Ag7Pb3 [C2/m], at 10 GPa by SevenNet-l3i5 (machine-learned potential) => volume 19 Å³/atom